Calculated properties

[hybrid DFT (HSE06)] Si, Li interstitial defect paired with Au on a lattice site (Liᵢ–Au_{Si}), charge +1, spin 3/2, about C3v symmetry, nucleus: Si with 4 Si at 2.36 Å, 5.96 Å from the atom with the most spin, mean of 6 alike (remark: the ground state is unsure; the isotropic part lacks core polarization): ²⁹Si HFC A_xx (principal value of smallest magnitude) = -4.17 MHz, ²⁹Si principal hyperfine coupling constant (intermediate in magnitude) = -4.31 MHz, ²⁹Si A-tensor eigenvalue of greatest magnitude = -8.90 MHz
[hybrid DFT (HSE06)] HfSiO4 (space group I41/amd), Ti on Hf's site next to Y on Hf's site, charge 0, spin 1/2, about C1 symmetry, nucleus: Si with 4 O at 1.58 to 1.67 Å, 1.67 Å from the atom with the most spin (remark: the isotropic part lacks core polarization): ²⁹Si HFC A_xx (principal value of smallest magnitude) = 17.1 MHz, ²⁹Si principal hyperfine coupling constant (intermediate in magnitude) = 19.3 MHz, ²⁹Si A-tensor eigenvalue of greatest magnitude = 19.5 MHz
[hybrid DFT (HSE06)] 4H-SiC (space group P63mc), interstitial Ag, 4H polytype, charge 0, spin 1/2, about Cs symmetry, nucleus: Si with 4 C at 1.87 to 1.90 Å and 1 Si at 2.55 Å, 2.55 Å from the atom with the most spin, mean of 2 alike (remark: this charge is never the stable one; the isotropic part lacks core polarization): ²⁹Si HFC A_xx (principal value of smallest magnitude) = -29.6 MHz, ²⁹Si principal hyperfine coupling constant (intermediate in magnitude) = -29.8 MHz, ²⁹Si A-tensor eigenvalue of greatest magnitude = -31.0 MHz
[hybrid DFT (HSE06)] α-quartz SiO₂, Sn on the Si site paired with S on the O site (Sn_{Si}–S_{O}), charge +3, spin 1/2, about C1 symmetry, nucleus: Si with 4 O at 1.57 to 1.75 Å, 2.95 Å from the atom with the most spin (remark: the isotropic part lacks core polarization): ²⁹Si HFC A_xx (principal value of smallest magnitude) = 1.40 MHz, ²⁹Si principal hyperfine coupling constant (intermediate in magnitude) = 2.34 MHz, ²⁹Si A-tensor eigenvalue of greatest magnitude = 2.74 MHz
[hybrid DFT (HSE06)] zinc-blende SiGe, Mn on the Si site (Mn_{Si}), an ordered alloy, charge 0, spin 3/2, about C3v symmetry, nucleus: Si with 4 Ge at 2.40 Å, 7.84 Å from the atom with the most spin, mean of 6 alike (remark: may be spin-contaminated; sensitive to the k-mesh; the isotropic part lacks core polarization): ²⁹Si HFC A_xx (principal value of smallest magnitude) = 0.37 MHz, ²⁹Si principal hyperfine coupling constant (intermediate in magnitude) = 0.42 MHz, ²⁹Si A-tensor eigenvalue of greatest magnitude = 2.23 MHz
[hybrid DFT (HSE06)] β-Si₃N₄, Hf on the Si site paired with C on the Si site (Hf_{Si}–C_{Si}), charge -3, spin 1/2, about C1 symmetry, nucleus: Si with 4 N at 1.69 to 1.75 Å, 4.06 Å from the atom with the most spin (remark: the isotropic part lacks core polarization): ²⁹Si HFC A_xx (principal value of smallest magnitude) = -19.4 MHz, ²⁹Si principal hyperfine coupling constant (intermediate in magnitude) = -19.7 MHz, ²⁹Si A-tensor eigenvalue of greatest magnitude = -23.5 MHz
[hybrid DFT (HSE06)] Si₂N₂O (space group Cmc2₁), P on the Si site paired with F on the O site (P_{Si}–F_{O}), charge -1, spin 1/2, about C1 symmetry, nucleus: Si with 1 O at 1.63 Å and 3 N at 1.70 to 1.73 Å, 4.7 Å from the atom with the most spin (remark: this charge is never the stable one; the isotropic part lacks core polarization): ²⁹Si HFC A_xx (principal value of smallest magnitude) = -43.3 MHz, ²⁹Si principal hyperfine coupling constant (intermediate in magnitude) = -43.4 MHz, ²⁹Si A-tensor eigenvalue of greatest magnitude = -50.3 MHz